compound & case & functional & remark & result \\
\hline
hydroxylated monoclinic HfO₂(1̄11) surface (2.3 terminal OH/nm², 2.3 bridging OH/nm²) & surface O atom (bonded to 2 H and Hf; donating an H bond to O; 0.2 Å above the adsorbate-free surface's top heavy atom) beside intact adsorbed W(CO)6, coverage 0.76 per nm² & r2SCAN on r2SCAN+rVV10 geometries & a bond of the surface opens & ground-state q_Bader(O) -1.31 e; O Bader charge (core-hole state, incl. hole charge) -0.99 e \\
O-enriched TiN(001)/monoclinic HfO₂(010)/TiN(001) heterostructure (O excess of 7.5 nm⁻²) & O atom (bonded to 3 Hf at 2.00 to 2.12 Å; 4.4 Å into the monoclinic HfO2(010) from the electrode's outer plane) in a stack & r2SCAN & one small model of the interface & q_Bader(O) in the ground state -1.33 e; on-site electron population difference, core-hole state minus ground state, in bands within ~1 eV of E_F 0.00 \\
CH₃-terminated amorphous SiO₂ (4.1 Si-CH₃ nm⁻²) & O atom (in C3H6O2; bonded to C, and to Si of the surface) of reacted EtCOOH (turned into C4H9O2 (with CH3 from the slab, on Si)), coverage 0.69 per nm² & r2SCAN on r2SCAN+rVV10 geometries & one small patch, and a learned potential made the glass; other products may be lower & ground-state q_Bader(O) -1.40 e; O Bader charge (core-hole state, incl. hole charge) -0.79 e; Bader electrons gained by the adsorbate upon core-hole creation (overestimates the charge transfer) 0.32 \\
bare α-Al2O3(0001) & surface O atom (bonded to 3 Al, and to O of the adsorbate; 0.2 Å below the adsorbate-free surface's top heavy atom) beside adsorbed atomic O, coverage 0.73 per nm² & r2SCAN on r2SCAN+rVV10 geometries & less sure, as electrons probably drifted into a level that the hole pulls down & O Bader charge (core-hole state, incl. hole charge) -0.63 e \\